[MS-PBEl] PtFr2H2 (space group #139) (remark: doubtful: it includes the strain energy of another functional's geometry): formation energy = -0.18 eV/atom
[r2SCAN+SOC] Zr6Ga2Al (space group P-62m) (remark: doubtful: it includes the strain energy of another functional's geometry): formation energy = -0.44 eV/atom